Within r2SCAN+rVV10, LiGa$_{6}$Si [R$\bar{3}$m] is found to have a D$_{calc}$ of 4.77 g/cm^3, an energy relative to competing phases of 30 meV atom⁻¹ and a cohesive energy of the solid of 3.17 eV/atom.

Dy$_{6}$Ga$_{3}$Sn$_{7}$ [P$\bar{6}$] was studied in r²SCAN, where its D$_{calc}$ equals 8.40 g/cm^3, its energy relative to competing phases equals 27 meV atom⁻¹ and its density of states at the Fermi level equals 0.28 per eV per atom.

La4C3 [I-43d] was studied in r²SCAN, where its D$_{calc}$ equals 6.38 g/cm^3, its energy relative to competing phases equals 163 meV atom⁻¹ and its cohesive energy of the solid equals 5.61 eV/atom.

Ta4C3S2 [P3m1] was studied in r²SCAN, where its D$_{calc}$ equals 10.90 g/cm^3, its energy relative to competing phases equals 53 meV atom⁻¹, its cohesive energy of the solid equals 7.58 eV/atom and its density of states at the Fermi level equals 0.34 per eV per atom.